First-principles data

crystal; system; method; remark; result
baddeleyite-type hafnium(IV) oxide; sulfur-magnesium pair (S_O–Mg_Hf), charge +1, spin 1/2, on the O site with 3 Hf at a mean 2.08 Å, about C1 symmetry, nucleus: O with 4 Hf at 2.12 to 2.37 Å, 3.14 Å from the atom with the most spin; PBEsol on HSE06 geometries; this charge is never the stable one; "isotropic ¹⁷O hyperfine constant A_iso -4.42 MHz; anisotropic ¹⁷O hyperfine coupling constant b (A∥ = a + 2b) -4.34 MHz; CQ(¹⁷O) -0.97 MHz; Voronoi spin population of the atom 0.032 electrons"
low-cristobalite SiO2(101) covered with OCH3 at an areal density of 4.9 nm⁻²; "O atom (in HO2; bonded to O, and to C of the surface) of reacted O2 (turned into HO2 (with H from the slab, on C)), at a coverage of 0.61/nm²"; HSE06 ΔSCF on r2SCAN+rVV10 geometries; "its lab check passed, but had no case like this; other products may be lower; less sure, as electrons probably drifted into a level that the hole pulls down"; "O 1s binding energy (referenced to the vacuum level of the adsorbate-free surface, calibrated to one measured line) 538.83 eV; O 1s CLS relative to the substrate component 2.03 eV"